| formula | space group | theory | result |
|---|---|---|---|
| C20H22Cl2N2O6PdS2 | P-1 | r²SCAN+rVV10 | energy above the convex hull 374 meV per atom; cohesive energy (E_coh) 4.62 eV atom⁻¹; crystal density 1.83 g cm⁻³ |
| tetragonal MgYCa2O | P4/mmm | r2SCAN meta-GGA | N_3d(EF) of Ca in states/(eV·Ca atom) 0.43; N_4d(EF) of Y in states/(eV·Y atom) 0.62; N_2p(EF) of O in states/(eV·O atom) 0.013 |
| monoclinic PaNiBaSe4 | P2_1/m | r²SCAN+rVV10 | magnitude of CQ(Ni) 25.3 MHz; highest Ni NQR frequency 12.8 MHz |
| orthorhombic Pd5CaSb3 | Cmcm | r2SCAN meta-GGA | reflectivity (450 nm) 45 %; reflectivity (550 nm) 56 %; reflectivity (633 nm) 60 %; reflectivity (650 nm) 61 % |
| orthorhombic Al5PtRhCa | Imm2 | r2SCAN meta-GGA | bulk resistivity times mean free path along the axis where the product is largest 20.5 ×10⁻¹⁶ Ω m² |
| tetragonal PdLi2H2 | I4/mmm | r2SCAN meta-GGA | bulk resistivity times mean free path along the axis where the product is largest 468 ×10⁻¹⁶ Ω m² |
| BaSrAgGe | F-43m | r2SCAN meta-GGA | plasma frequency 3.60 eV; root-mean-square Fermi velocity 4.44 ×10⁵ m/s; λ × ρ0 21.3 ×10⁻¹⁶ Ω m² |
| tetragonal Ir2NbTiSr | I-4m2 | r2SCAN meta-GGA | E_form -0.6 eV atom⁻¹ |
| tetragonal RhYP | I4_1md | r2SCAN meta-GGA | small-sphere absorption in water over the 400–700 nm range 23 μm²/μm³; small-sphere absorption in water over the 700–1350 nm range 6.3 μm²/μm³ |
| MgIrZnSi | P63mc | r2SCAN meta-GGA | magnitude of CQ(Zn) 6.24 MHz; highest Zn NQR frequency 1.87 MHz; EFG tensor eigenvalue Vzz for Si 7.42 ×10²¹ V/m²; EFG asymmetry parameter η at the Si site 0.00 |
| tetragonal CoMn2B2 | P4/mbm | r2SCAN meta-GGA | calculated band gap 0.0 eV |
| LaFeSn3 | I4mm | r2SCAN meta-GGA | EFG tensor eigenvalue Vzz for La -1.04 ×10²¹ V/m²; EFG asymmetry parameter η at the La site 0.00; magnitude of CQ(La) 5.17 MHz; highest La NQR frequency 1.11 MHz; EFG tensor eigenvalue Vzz for Fe 0.71 ×10²¹ V/m²; EFG asymmetry parameter η at the Fe site 0.00 |